gas-phase dissociative electron attachment e⁻ + GeMe3Et → GeMe3 + C2H5⁻ | PBE0-D3(BJ)//ωB97X-D3(BJ) (remark: not checked against measurements) | thermochemical threshold energy at 0 K: 3.54 eV
the gas-phase ion-pair formation e⁻ + NbF4(NHMe) → NbF4⁻ + NHMe⁺ (rearranged) + e⁻ | ωB97M-V//ωB97X-D3(BJ) (remark: not checked against measurements) | thermochemical threshold energy at 0 K: 7.52 eV
the gas-phase dissociative electron attachment e⁻ + PH2(SH) → PH2 + SH⁻ | CCSD(T)//ωB97X-D3(BJ) (remark: not checked against measurements) | thermochemical threshold energy at 0 K: 0.49 eV
gas-phase dissociative ionization e⁻ + Ir(NMe2) → Ir⁺ + NMe2 + 2 e⁻ | PBE0-D3(BJ)//ωB97X-D3(BJ) (remark: not checked against measurements; a ground state's spin is unsure) | thermochemical threshold energy at 0 K: 11.58 eV
the gas-phase ion-pair formation e⁻ + CClBr → CBr⁺ + Cl⁻ + e⁻ | r2SCAN-D4//ωB97X-D3(BJ) (remark: not checked against measurements) | thermochemical threshold energy at 0 K: 8.79 eV
electron-induced loss of a singly charged fluorine cation from gas-phase CFClBr leaving neutral CClBr and 2 free electrons | ωB97M-V//ωB97X-D3(BJ) (remark: not checked against measurements) | thermochemical threshold energy at 0 K: 21.62 eV
dissociative electron attachment to gas-phase SF2Br yielding SFBr⁻ + F | PBE0-D3(BJ)//ωB97X-D3(BJ) (remark: not checked against measurements) | thermochemical threshold energy at 0 K: 0.22 eV
the gas-phase dissociative electron attachment e⁻ + Si(NsBu2) → Si⁻ + NsBu2 | PBE0-D3(BJ)//ωB97X-D3(BJ) (remark: not checked against measurements) | thermochemical threshold energy at 0 K: 2.31 eV